formula, system, method, remark, "infrared intensity (per cell, field normal to the surface) [km/mol]"
H-terminated Si(100)-(2×1) (one H per dimer atom), "band of the antisymmetric C-H stretch of CH2 bonded to C and N (one mode per cell) at the reacting site after the step Si-H* + Hf(NEtMe)4 → Si-Hf(NEtMe)3* + HNEtMe, computational cell 1.2 nm² in area", rev-vdW-DF2, not checked against measurements; the product may have lower forms, 5.5